Task: estimate the DFT-PBEsol result for the band of the C-H stretch of CH2 bonded to C and N (the higher in wavenumber of 2 such; one mode per cell) at the reacting site after the step Ge-H* + Hf(NEtMe)4 → Ge-NEtMe* + HfH(NEtMe)3 on H-passivated Ge(100)-2×1 surface made up of H–Ge–Ge–H dimers (supercell cross-section 1.3 nm²) (remark: the product may have lower forms).
Answer: average length of the stretching bonds 1.110 angstrom

Q: What does DFT (r2SCAN) give for an O atom (bonded to 1 In and 2 Ga; 3.45 Å from the defect) at an O vacancy (charge +2; the missing O was bonded to 3 Ga; nearest metals Ga at 2.1 Å, Ga at 2.5 Å, Ga at 2.8 Å, Ga at 3.1 Å and Ga at 3.2 Å) in amorphous In-Ga oxide (In:Ga = 1:5) (remark: not checked against measurements; a learned potential made the glass; without the cell's charged background, about 0.2 eV higher per unit of positive charge; with the core hole its sign may differ)?
A: The initial-state O 1s binding energy relative to the average for oxygen in the defect-free film is 0.15 eV and the initial-state O 1s core-level binding energy shift relative to the same atom in the defect-free structure is 0.03 eV.

Task: estimate the r²SCAN on HSE06 geometries result for a complex of a vacant nitrogen site and a carbon dopant on a nitrogen site (VN–CN) in c-BN (charge -1, spin 1/2, about Cs symmetry, nucleus: B with 3 N at 1.53 to 1.64 Å, 2.62 Å from the atom with the most spin, mean of 2 alike).
Answer: CQ(¹¹B) -0.67 MHz and spin density integrated over the atom's Voronoi cell 0.168 electrons

Task: estimate the DFT (r2SCAN) result for O interstitial in amorphous InGaZnO4 (cooling rate 270 K/ps) (site that relaxes to a peroxide ion in charge state 0, with one O bonded to two Ga at 1.98 and 2.12 Å and the second O to two In at 2.09 and 2.22 Å, EF = E_CBM, μ referenced to ½O2) (remark: a learned potential made the glass; not checked against measurements, and a related check on crystals missed; one site in one model; includes a lasting rearrangement of the glass).
Answer: energy of formation for charge state -2 -1.58 eV

Task: estimate the TASK on r²SCAN geometries result for Nb-doped β-Ga2O3 (C2/m, 1.67% of Ga sites substituted, 6.3×10²⁰ cm⁻³) (periodic supercell, dopant charge state q = 0, site next to 6 O, undoped r2SCAN cell parameters, site point group m, SOC not included) (remark: not checked against measurements; dopant states pin the Fermi level, so the carrier count is an estimate).
Answer: ΔEV on doping (host-core aligned) -0.023 eV, valence-band-edge spectral weight after doping 99 %, Nb character of the VBM 0.0 %, spin splitting at the top of the valence band (E_minority − E_majority) 0.000 eV, doping-induced conduction band edge shift (aligned at the host cores) 0.031 eV and CBM spectral weight 96 %

Task: estimate the LC-ωPBE-D3(BJ)/SMD//B3LYP-D4 result for Si–C bond cleavage by aqueous OH⁻ in the low-k organosilicate cluster model Si(OH)3-CH3 (associative path, 1 extra explicit water, 1 M etchant) (remark: this method missed its lab check; the change with temperature is unreliable; B3LYP-D4 and ωB97M-V disagree, so the saddle may be misplaced; with so few waters the barrier may be far off).
Answer: log10 of the Eyring rate constant per bond (s⁻¹) at 80 °C and 1 M etchant -4.9

Task: estimate the rev-vdW-DF2//r²SCAN+rVV10 result for the reaction Ga-O-H* + AlMe3 → Ga-O-AlMe2* + CH4 (next cycle's ligand exchange; following O-H* + GaMe3 → O-GaMe2* + CH4 and then O-GaMe2* + H2O → O-GaMe(OH)* + CH4 and then O-GaMe(OH)* + H2O → O-Ga(OH)2* + CH4; the grafted Ga is bonded to one O and one OH of the surface) on α-cristobalite SiO2(101) surface with 4.9 single silanol groups/nm² (slab area 1.63 nm² per cell) (remark: r2SCAN+rVV10 missed its lab check on barriers; the starting surface has a lower form).
Answer: intrinsic activation energy (adsorbed state to transition state) 0.75 eV, transition-state energy relative to the separated reactants -0.54 eV and reverse barrier height measured from the adsorbed product state 1.48 eV

Q: What does DFT (r2SCAN) give for a complex of a titanium dopant on an aluminum site and a calcium dopant on an aluminum site (TiAl–CaAl) in w-AlN (charge 0, atom: N with 1 Ti at 1.85 Å, 2 Al at 1.87 Å and 1 Ca at 2.23 Å, 1.9 Å from the defect)?
A: The ground-state partial charge on nitrogen from Bader analysis is -1.96 e and the defect-induced change in the Bader charge on nitrogen is 0.44 e.